First-principles data

1. Ni₂Si (dinickel silicide) in Pnma, #62, La in solid solution, chemical-potential range limited by precipitation of the pure elements or by vacancies forming spontaneously, without other compounds as competing phases: optB86b-vdW on r2SCAN geometries (remark: the same calculation in r2SCAN missed its lab check; this route is in doubt) Q (V_Ni mechanism, equilibrium, Ni-rich, from the most stable site) 4.31 eV, equilibrium activation energy for diffusion by the Ni vacancy mechanism, relative to its most stable site (Si-rich limit) 1.09 eV